Calculated properties

| Formula | Space group | Method | B_0 [GPa] |
|---|---|---|---|
| ScV3O9 | C2/c | r²SCAN | 34 |
| W3Mo4Cr | P4/mmm | r²SCAN | 263 |